Formula; System; Functional; Remark; Result
Ru(0001)-p(2×2)-O (θ = 1/4, hcp sites); Ru atom (bonded to 10 C) of intact adsorbed (2,4-dimethylpentadienyl)(ethylcyclopentadienyl)ruthenium, surface coverage 0.99 nm⁻²; RPBE ΔSCF on r²SCAN+rVV10 geometries; "not checked against measurements; less sure for a transition metal in a compound"; core-level Ru 3d5/2 binding-energy shift (relative to Ru bonded to 10 C in gaseous Ru(EtCp)(dmpd), after adding the adsorbate-free surface's work function) 0.08 eV
hydroxylated (101) face of α-cristobalite SiO₂ with 4.9 OH nm⁻² present as single silanols; "band of the bend of OH bonded to Hf (mixed with the torsion of OH bonded to Si; one mode per cell) at the reacting site after the step O-HfCl3* + H2O → O-HfCl2(OH)* + HCl (earlier: HfCl4 binds at O-H and loses Cl as HCl), lateral cell size 1.6 nm²"; PBEsol; "not checked against measurements; the product may have lower forms"; infrared intensity per cell for polarization perpendicular to the surface 20 km/mol
the reaction Ni(tmeda)Cl2* + AlH3* → Ni(tmeda)Cl* + AlH3Cl* on Al/Ni-terminated NiAl(110); tmeda: tetramethylethylenediamine; harmonic transition-state theory on r²SCAN+rVV10//rev-vdW-DF2; "the same calculation in rev-vdW-DF2 missed its lab check on barriers; the saddle has no imaginary mode on a rigid slab; further bonds break past the saddle"; "log10 of the forward rate constant in site⁻¹ s⁻¹ at 200 °C and unit coverages 13.0; log10 of the forward rate constant in site⁻¹ s⁻¹ at 300 °C and unit coverages 13.1; log10 of the forward rate constant in site⁻¹ s⁻¹ at 400 °C and unit coverages 13.1; log10 of the site-normalized backward rate constant in s⁻¹ at unit coverages, 300 °C 1.9"
zinc-doped HfO₂, monoclinic P21/c polymorph, 9.38% cation-site substitution, 4.69% of O sites vacant as compensation; relaxed lattice parameters and positions (zero stress), one Hf₂₉Zn₃O₆₁ SQS, no configurational averaging; r²SCAN; not checked against measurements; average ion-clamped dielectric constant ε_∞ 4.44
amorphous InGaZnO4; "O atom (bonded to 1 In, 1 Ga and 2 Zn; 2.77 Å from the defect) at an O vacancy holding one H (charge +1; as H on metal; the missing O was bonded to 1 In, 1 Ga and 2 Zn; nearest metals Ga at 1.9 Å, In at 2.3 Å, Zn at 2.6 Å, Zn at 3.1 Å and In at 3.6 Å)"; r²SCAN; "not checked against measurements; a learned potential made the glass; includes a lasting rearrangement of the glass; without the cell's charged background, about 0.2 eV higher per unit of positive charge; with the core hole its sign may differ"; "O 1s binding energy shift in the initial-state approximation, relative to the O mean in the pristine film 0.16 eV; O 1s BE shift (initial state only, same atom, defective minus pristine) -0.18 eV"
interstitial O in amorphous In-Zn oxide (In:Zn = 5:1); at a site where it rests at charge 0 as a peroxide ion, with O bonded to Zn at 1.98 Å, Zn at 2.05 Å, In at 2.22 Å, and O bonded to Zn at 2.01 Å, In at 2.42 Å, In at 2.44 Å; HISS; "a learned potential made the glass; not checked against measurements, and a related check on crystals missed; a single hole may be bound too weakly; one site in one model; includes a lasting rearrangement of the glass"; "charge-state transition level (-1/-2) under the CBM 1.27 eV; charge-state transition level (-1/-2) referenced to the VBM 1.53 eV"
wurtzite-phase Al₀.₇₅Sc₀.₂₅N in which 4.17% vacancies on the cation sublattice are compensated by 4.17% vacancies on the nitrogen sublattice; relaxed lattice parameters and positions (zero stress), one Al₃₄Sc₁₂N₄₆ SQS, no configurational averaging; HSE06; -; "unit-cell parameter a 3.248 Å; c-axis lattice constant 4.940 Å"
isolated Ir atom on substrate-free 1H-WSe₂ single layer with a through-thickness Se divacancy, one Se atom missing from each face at the same lateral site; -; RPBE on r²SCAN+rVV10 geometries; "not checked against measurements; leaving the opening costs more"; permeation barrier across the sheet, referenced to the landing site 1.08 eV
bare (110) face of tungsten; "HfCl4 adsorbed on a full inhibitor layer of (dimethylamino)dimethyl(octyl)silane (bound by SiMe2(nOct)(NMe2) → SiC11H26N* + CH3*; 1.3 per nm²), lateral cell area: 1.48 nm²"; rev-vdW-DF2//r²SCAN+rVV10; "not checked against measurements; it binds more strongly between the inhibitors"; energy change on adsorption of the intact molecule (negative if bound) -0.48 eV
SrHfO₃ (perovskite); (111) film at 0% biaxial strain, space group Pnma, pseudocubic axes a ≤ b ≤ c; r²SCAN+rVV10; not checked against measurements; "cell parameter a 4.070 Å; unit-cell dimension b 4.080 Å; c lattice parameter 4.080 Å; volume per f.u. 67.75 Å^3; average inter-octahedral bond angle at the shared anions 157.5 degrees; greatest deviation of any interaxial angle from 90° 0.1 degrees"
gas-phase dissociation P(vinyl) → P + C2H3; -; PBE0-D3(BJ)//ωB97X-D3(BJ); not checked against measurements; D_0 3.64 eV
Br on S's site in free-standing monolayer GaS; -; rev-vdW-DF2; "a lower bound, as the guest's own compounds aren't counted; not checked against measurements"; "defect formation energy in the neutral charge state, Ga-rich limit, elemental solid Br reference 0.41 eV; defect formation energy in the neutral charge state, S-rich limit, elemental solid Br reference 1.68 eV"